Crystal	Symmetry	Case	Theory	Remark	Maximum zone-center phonon frequency (no LO-TO splitting) [cm-1]
Ba2RhVO6	Fm-3m	-	PET-MAD-S 1.6 (machine-learned potential)	without LO-TO splitting	701
tetragonal MnFe2Al3	P4/mmm, tetragonal	under 12 GPa	hybrid DFT (HSE06)	doubtful: the run may have ended in a false, metastable or unconverged electronic or spin state; without LO-TO splitting	380
Fr2Ga2P2O	C2/m	on the lattice of Fr2Ga2As2O	PET-MAD-S 1.6 (machine-learned potential)	without LO-TO splitting	576
trigonal Pd2AuInSn	P3m1, trigonal	-	MACE-MPA-0 (machine-learned potential)	without LO-TO splitting	177
rhombohedral B2PSb	R3m, rhombohedral	ε_[11-20] = +2%, uniaxial	DFT-PBEsol	doubtful: differences from other cells or methods may come from unequal k-meshes, smearings or other settings; without LO-TO splitting	771
trigonal MgLaCo2P2	P-3m1, trigonal	-	PET-OMat-S (machine-learned potential)	without LO-TO splitting	384
tetragonal Pb2CdSnTe4	P4mm, tetragonal	(110)-plane biaxial strain: -2.4%, cell clamped out of plane	DFT-PBEsol	without LO-TO splitting	135
BaPb3Se4	Cmmm	on the lattice of SrPb3Se4	hybrid DFT (HSE06)	without LO-TO splitting	160
A15 V3Sb	Pm-3n, cubic	-	HISS	without LO-TO splitting	294
tetragonal MgAgCu2	I4/mmm, tetragonal	-	EAM (force field)	without LO-TO splitting	312
monoclinic Sn7C	Pm, monoclinic	-	DFT-PBEsol	without LO-TO splitting	523
trigonal SnGe6C	P3m1, trigonal	uniaxially strained by +2.25% along [0001], zero transverse strain	DFT-PBEsol	without LO-TO splitting	562